Calculated properties

When gaseous RhO(OH)2 (name: dihydroxooxorhodium) is calculated with binary-encounter-Bethe (BEB) theory on G0W0 levels//ωB97X-D3(BJ) (remark: not checked against measurements), the electron-impact ionization rate coefficient (Maxwellian electrons, kT = 2 eV) is 1.9e-16 m³/s, the electron-impact ionization rate coefficient (Maxwellian electrons, kT = 3 eV) is 1.7e-15 m³/s, the electron-impact ionization rate coefficient (Maxwellian electrons, kT = 5 eV) is 1.2e-14 m³/s and the electron-impact ionization rate coefficient (Maxwellian electrons, kT = 10 eV) is 6.7e-14 m³/s.

When gaseous MoCp2Me (name: bis(cyclopentadienyl)(methyl)molybdenum) is calculated with binary-encounter-Bethe (BEB) theory on G0W0 levels//ωB97X-D3(BJ) (remark: not checked against measurements), the electron-impact ionization rate coefficient (Maxwellian electrons, kT = 2 eV) is 3.2e-15 m³/s, the electron-impact ionization rate coefficient (Maxwellian electrons, kT = 3 eV) is 1.6e-14 m³/s, the electron-impact ionization rate coefficient (Maxwellian electrons, kT = 5 eV) is 7.1e-14 m³/s and the electron-impact ionization rate coefficient (Maxwellian electrons, kT = 10 eV) is 2.9e-13 m³/s.